optPBE-vdW run on Mg2In9Sn (P4/mmm), Cu substituting for Mg, 1 in 4 (remark: doubtful: it includes the strain energy of another functional's geometry) finished: substitution energy = 0.64 eV
PET-OMat-S (machine-learned potential) run on intermetallic Y2PdGa (P2_1/m, #11), substitutional Au on the Pd site, 1/8 substitution finished: substitution energy = 0.03 eV
HSE06 run on Ga3NPSb (C2), Te substituting for Sb, 1 in 5 finished: substitution energy = -0.36 eV
LDA run on Ta2Se3Te (P-6m2), As substituting for Se (site 3 of 3), 1 in 18 (remark: doubtful: it includes the strain energy of another functional's geometry) finished: substitution energy = 1.65 eV
PET-OMat-S (machine-learned potential) run on In6AlP7 (C2), Pb substituting for In (site 3 of 3), 1 in 12 finished: substitution energy = 1.28 eV
vdW-DF2 run on intermetallic Pt11Al5 (P2/m, #10), substitutional Ir on the Pt site (site 1 of 7), 1/22 substitution (remark: doubtful: it includes the strain energy of another functional's geometry) finished: substitution energy = 0.57 eV
r2SCAN run on 211 MAX phase Nb2AlC, substitutional Hg on the Al site, 1/8 substitution (remark: doubtful) finished: substitution energy = 1.19 eV
BEEF-vdW run on coulsonite (FeV2O4), substitutional Ti on the vanadium site, 1/8 substitution (remark: doubtful: it includes the strain energy of another functional's geometry) finished: substitution energy = -1.64 eV
LDA run on KIO3 (R3c, #161), substitutional Rb on the K site, 1/6 substitution (remark: doubtful: it includes the strain energy of another functional's geometry) finished: substitution energy = -0.06 eV
PBEsol run on AgHg2GaTe4 (I-42m), P substituting for Te, 1 in 16 finished: substitution energy = 0.78 eV
PET-OMat-S (machine-learned potential) run on BeHg3Te4 (beryllium mercury telluride) (I-42m, #121), substitutional Cd on the Hg site (site 2 of 2), 1/12 substitution finished: substitution energy = -0.60 eV
r2SCAN run on intermetallic CsRbMg2Bi2 (P4mm, #99), substitutional Li on the Mg site, 1/8 substitution finished: substitution energy = 0.42 eV
r2SCAN run on intermetallic ScTiNi (P-62m, #189), substitutional vanadium on the Ti site, 1/9 substitution finished: substitution energy = 0.40 eV
HSE06 run on Ga2AlBN4 (P-42m, #111), substitutional Ge on the B site, 1/4 substitution (remark: doubtful: the cell isn't fully relaxed) finished: substitution energy = 2.97 eV
r2SCAN run on BaSr3O4 (barium strontium oxide) (Pm-3m, #221), substitutional P on the O site (next to 6 Sr), 1/16 substitution finished: substitution energy = 5.79 eV
PET-OMat-S (machine-learned potential) run on α-PbO2-type GeO2, substitutional Au on the Ge site, 1/16 substitution finished: substitution energy = 6.29 eV
r2SCAN run on Sc4In3N7 (Imm2), As substituting for N (site 3 of 7), 1 in 14 finished: substitution energy = 3.61 eV
WC run on intermetallic Rh8Pt3 (C2/m, #12), substitutional Au on the Rh site (site 1 of 4), 1/24 substitution (remark: doubtful: it includes the strain energy of another functional's geometry) finished: substitution energy = 0.70 eV
r2SCAN run on intermetallic TaFePt2 (P4/mmm, #123), substitutional Zn on the Fe site, 1/8 substitution (remark: doubtful: it includes the strain energy of another functional's geometry) finished: substitution energy = 0.58 eV
SevenNet-l3i5 (machine-learned potential) run on Ag2ZnGeTe4 (I-4, #82), substitutional vanadium on the Ge site, 1/4 substitution finished: substitution energy = 0.04 eV
r2SCAN run on Ta2Nb7 (C2/m), Hf substituting for Nb (site 1 of 4), 1 in 28 finished: substitution energy = 0.23 eV
r2SCAN run on Y3InN2 (yttrium indium nitride) (P6_3/mmc, #194), substitutional Ti on the Y site (3-fold site), 1/18 substitution finished: substitution energy = 0.56 eV
r2SCAN+D3(BJ) run on Ba2LaRuO6 (barium lanthanum ruthenium oxide) (R-3, #148), substitutional Lu on the Ba site, 1/6 substitution (remark: not the ground state) finished: substitution energy = -0.72 eV
PBEsol run on intermetallic Ca3Ga5 (P2_1/m, #11), substitutional Zn on the Ga site (site 1 of 3), 1/20 substitution finished: substitution energy = 0.53 eV
PBEsol run on intermetallic RbK2Bi (P-6m2, #187), substitutional Na on the K site (next to 3 Bi and 6 K), 1/12 substitution finished: substitution energy = 0.01 eV
PBEsol run on intermetallic Mg14InSn (P4/mmm, #123), substitutional Ga on the Mg site (site 2 of 5), 1/28 substitution finished: substitution energy = -0.30 eV
SevenNet-l3i5 (machine-learned potential) run on MgZn7S5Se3 (P3m1, #156), substitutional P on the S site (site 5 of 5), 1/15 substitution finished: substitution energy = 1.81 eV
r2SCAN run on SnSi2As4 (P-42m, #111), substitutional In on the Sn site, 1/4 substitution finished: substitution energy = -0.02 eV
SG4 run on PdWP2 (P63/mmc), S substituting for P, 1 in 16 finished: substitution energy = 0.13 eV
r2SCAN+D3(BJ) run on NaBC (P-6m2, #187), substitutional Ge on the B site, 1/12 substitution finished: substitution energy = 2.83 eV
N12 run on Ba2LaTaO6 (barium lanthanum tantalum oxide) (R-3, #148), substitutional Pt on the Ta site, 1/4 substitution (remark: doubtful: it includes the strain energy of another functional's geometry) finished: substitution energy = 9.14 eV
r2SCAN+D4 run on Mg3Cd2HgS6 (magnesium cadmium mercury sulfide) (P3m1, #156), substitutional Au on the Hg site, 1/4 substitution finished: substitution energy = 1.36 eV